Computed values

When CrGeTe$_3$(0001) [R-3] with an InSe(0001) [P6$_3$/mmc] overlayer is calculated with r2SCAN+rVV10 with HSE06 band edges, the barrier height for holes going from the film to the substrate is -0.454 eV.
When P-3m1 ThCu2P2(0001) on R-3m Bi2Te3(0001) is calculated with r2SCAN+rVV10 with HSE06 band edges, the barrier height for holes going from the film to the substrate is 0.641 eV and the barrier height for electrons going from the substrate to the film is 0.728 eV.
When P63/mmc WS2(0001) on P-43m Cu3TaS4(110) is calculated with r2SCAN+rVV10 with HSE06 band edges, the barrier height for holes going from the film to the substrate is -0.228 eV and the barrier height for electrons going from the substrate to the film is -1.57 eV.
When Pnma Sb2S3(100) on Pm-3m PbTiO3(110) is calculated with r2SCAN+rVV10 with HSE06 band edges, the barrier height for holes going from the film to the substrate is 1.55 eV and the barrier height for electrons going from the substrate to the film is 0.626 eV.